{"compound": "reaction Ir(EtCp)(chd)* + H* → Ir(chd)* + EtCpH* on Ir(211) precovered with 5.5 H per nm²", "system": "1.82 nm² cell, EtCpH: 1-ethylcyclopentadiene, chd: 1,3-cyclohexadiene", "method": "optB88-vdW//rev-vdW-DF2", "remark": "the same calculation in rev-vdW-DF2 missed its lab check on clean surfaces' barriers; an adsorbate's ring lies on the surface, and has nearly left its metal", "activation barrier from reactants adsorbed at infinite separation [eV]": 1.54}